Computed values

Task: estimate the hybrid DFT (HSE06) result for Rb2Mn3Te4 (space group Ibam).
Answer: calculated electronic band gap 2.8 eV

Q: What does hybrid DFT (HSE06) give for zinc oxide?
A: The calculated electronic band gap is 2.5 eV.
Measurements on it find a band gap of 3.35 eV (wurtzite, 300 K, direct).